{"compound": "TiZrHf2Sr4O12", "space_group": "P4/m, No. 83", "method": "MACE-MPA-0+D3(BJ) (machine-learned potential)", "remark": "doubtful: the cell and its end members may not have kept one structure", "energy relative to the composition-weighted average of Sr2HfZrO6 and Sr2HfTiO6 in their P4/mbm forms [meV atom⁻¹]": 7.431}